{"compound": "reaction Ru(C4H6)(CO)2(g) → Ru(C4H6)(CO)(g) + CO(g)", "system": "ligand: butadiene", "method": "B2GP-PLYP-D3(BJ)//ωB97X-D3(BJ)", "remark": "not checked against measurements", "bond dissociation energy at 0 K [eV]": 2.05}
{"compound": "the gas-phase dissociation Si(NMe2)2 → Si(NMe2) + NMe2", "method": "r²SCAN-D4//ωB97X-D3(BJ)", "remark": "not checked against measurements", "bond dissociation energy at 0 K [eV]": 3.26}
{"compound": "Ru + C2H4 dissociation channel of the isolated Ru(C2H4) molecule", "method": "ωB97M-V//ωB97X-D3(BJ)", "remark": "not checked against measurements; an atom's spin-orbit lowering may be too small", "bond dissociation energy at 0 K [eV]": 1.55}
{"compound": "the gas-phase dissociation C2H3F → CHF + CH2", "system": "parent molecule: fluoroethylene", "method": "CCSD(T)//ωB97X-D3(BJ)", "remark": "not checked against measurements", "bond dissociation energy at 0 K [eV]": 6.89}
{"compound": "the gas-phase dissociation GaCl(OMe) → Ga(OMe) + Cl", "method": "r²SCAN-D4//ωB97X-D3(BJ)", "remark": "not checked against measurements", "bond dissociation energy at 0 K [eV]": 2.35}
{"compound": "O atom loss from gaseous HSO2 to form S(O)H", "method": "CCSD(T)//ωB97X-D3(BJ)", "remark": "not checked against measurements", "bond dissociation energy at 0 K [eV]": 3.75}
{"compound": "the gas-phase dissociation InCl3(thf) → InCl3 + THF", "system": "thf: tetrahydrofuran", "method": "r²SCAN-D4//ωB97X-D3(BJ)", "remark": "not checked against measurements", "bond dissociation energy at 0 K [eV]": 1.17}
{"compound": "gas-phase dissociation SiH3(iPr-amd) → SiH2(iPr-amd) + H", "system": "iPr-amd: N,N'-diisopropylacetamidinato", "method": "PBE0-D3(BJ)//ωB97X-D3(BJ)", "remark": "not checked against measurements", "bond dissociation energy at 0 K [eV]": 3.53}
{"compound": "gas-phase dissociation HfCpCl3 → HfCpCl2 + Cl", "method": "r²SCAN-D4//ωB97X-D3(BJ)", "remark": "not checked against measurements", "bond dissociation energy at 0 K [eV]": 5.04}
{"compound": "Br atom loss from gaseous ZrOBr to form ZrO", "method": "B2GP-PLYP-D3(BJ)//ωB97X-D3(BJ)", "remark": "not checked against measurements; a ground state's spin is unsure", "bond dissociation energy at 0 K [eV]": 4.24}
{"compound": "gas-phase dissociation YCl3(NHMe2) → YCl3 + HNMe2", "method": "ωB97M-V//ωB97X-D3(BJ)", "remark": "not checked against measurements", "bond dissociation energy at 0 K [eV]": 1.69}
{"compound": "gas-phase dissociation Ni(OH)(acac) → Ni(acac) + OH", "system": "acac: acetylacetonato", "method": "r²SCAN-D4//ωB97X-D3(BJ)", "remark": "not checked against measurements", "bond dissociation energy at 0 K [eV]": 3.70}
{"compound": "F atom loss from gaseous SiHFBr2 to form SiHBr2", "method": "r²SCAN-D4//ωB97X-D3(BJ)", "remark": "not checked against measurements", "bond dissociation energy at 0 K [eV]": 6.33}
{"compound": "gas-phase dissociation GeMe(OMe)3 → Ge(OMe)3 + CH3", "method": "r²SCAN-D4//ωB97X-D3(BJ)", "remark": "not checked against measurements", "bond dissociation energy at 0 K [eV]": 3.10}
{"compound": "gas-phase dissociation ZrCl2(NMe2)2 → ZrCl2(NMe2) + NMe2", "method": "B2GP-PLYP-D3(BJ)//ωB97X-D3(BJ)", "remark": "not checked against measurements", "bond dissociation energy at 0 K [eV]": 3.93}
{"compound": "O atom loss from gaseous WO2(NH2)2 to form WO(NH2)2", "method": "r²SCAN-D4//ωB97X-D3(BJ)", "remark": "not checked against measurements", "bond dissociation energy at 0 K [eV]": 7.51}
{"compound": "the gas-phase dissociation AsHMe → AsH + CH3", "method": "B2GP-PLYP-D3(BJ)//ωB97X-D3(BJ)", "remark": "not checked against measurements", "bond dissociation energy at 0 K [eV]": 2.43}
{"compound": "gas-phase dissociation Sn(OtBu)4 → Sn(OtBu)3 + OtBu", "method": "ωB97M-V//ωB97X-D3(BJ)", "remark": "not checked against measurements", "bond dissociation energy at 0 K [eV]": 3.40}
{"compound": "gas-phase dissociation Si(O)MeF → SiOF + CH3", "method": "r²SCAN-D4//ωB97X-D3(BJ)", "remark": "not checked against measurements", "bond dissociation energy at 0 K [eV]": 3.49}
{"compound": "reaction AlCl3(NH3)(g) → AlCl3(g) + NH3(g)", "method": "B2GP-PLYP-D3(BJ)//ωB97X-D3(BJ)", "remark": "not checked against measurements", "bond dissociation energy at 0 K [eV]": 1.59}
{"compound": "H atom loss from gaseous AsH2 to form AsH", "method": "r²SCAN-D4//ωB97X-D3(BJ)", "remark": "not checked against measurements", "bond dissociation energy at 0 K [eV]": 2.94}
{"compound": "gas-phase dissociation HiPr-fmd → (CH3)2CHNCHNH + iPr", "system": "parent molecule: N,N'-diisopropylformamidine", "method": "B2GP-PLYP-D3(BJ)//ωB97X-D3(BJ)", "remark": "not checked against measurements", "bond dissociation energy at 0 K [eV]": 3.47}
{"compound": "O atom loss from gaseous (COF)2 to form CFCFO", "system": "parent molecule: oxalyl fluoride", "method": "ωB97M-V//ωB97X-D3(BJ)", "remark": "not checked against measurements; a ground state's spin is unsure", "bond dissociation energy at 0 K [eV]": 7.68}
{"compound": "gas-phase dissociation SnMe(NMe2)2 → Sn(NMe2)2 + CH3", "method": "ωB97M-V//ωB97X-D3(BJ)", "remark": "not checked against measurements", "bond dissociation energy at 0 K [eV]": 0.96}